DFT results

Formula, Symmetry, Case, Functional, Remark, Result
gas-phase reaction Zn(C2H5)(dmap) → Zn(dmap) + C2H5, -, dmap: 1-dimethylamino-2-propoxide, a collision-limit estimate on ωB97M(2)//PBE0-D3(BJ) with Lindemann falloff, not checked against measurements, "log10 of the upper-bound rate coefficient in s⁻¹ (300 °C, 100 Pa N₂ buffer gas) -6.6"
diamond cubic Si, Fd-3m, "interstitial Au, charge +1, atom: Au with 6 Si at 2.45 to 2.46 Å, part of the defect", HSE06 ΔSCF on r2SCAN geometries, "such values missed their lab check, which had only other elements; the reference defect: the ground state's spin is unsure; one k-point can split like atoms by about 0.3 eV; the frozen core may make Au's shifts too large", Au 4f XPS chemical shift vs. Au on the Si site (q = -1) 1.52 eV